DFT results

Within DD-RSH-CAM, aluminum on the titanium site (Al_Ti) in lead zirconium titanium oxide (Pb2ZrTiO6) (R3m, no. 160) is found to have a displacement of the Al atom from the lattice site (charge +1) of 0.15 Å.